bcc Mo(110) roughened by a compact island of about half a monolayer of its own atoms, lateral cell area of 112 Å² by LAK + Boltzmann transport (remark: the same calculation in r2SCAN missed its lab check) -> surface diffuseness 1 − p (0 = fully specular) 0.767, (ρ_film − ρ0)·t/2 for a thick film with two identical surfaces, averaged over current directions 8.34 μΩ cm nm, (ρ_film − ρ0)·t/2 for a thick film with two identical surfaces, j ∥ [001] 10.01 μΩ cm nm, (ρ_film − ρ0)·t/2 for a thick film with two identical surfaces, j ∥ [1-10] 6.68 μΩ cm nm
fcc Cu(111) with 4.5 O atoms per nm², deposited at random and annealed, mean of 2 samples, 89 Å² surface cell by r²SCAN + Boltzmann transport (remark: this method missed its lab check) -> surface diffuseness 1 − p (0 = fully specular) 0.753, surface-scattering contribution to the resistivity–thickness product per surface, thick-film limit 8.78 μΩ cm nm
hcp Ru(0001) after random deposition of 4.0 Cl atoms per nm² and a subsequent anneal, average of 2 samples, 101 Å² surface supercell by PBEsol + Boltzmann transport (remark: the same calculation in r2SCAN missed its lab check; the samples are probably one ordered structure) -> surface diffuseness 1 − p (0 = fully specular) 0.410, surface-scattering contribution to the resistivity–thickness product per surface, thick-film limit 2.95 μΩ cm nm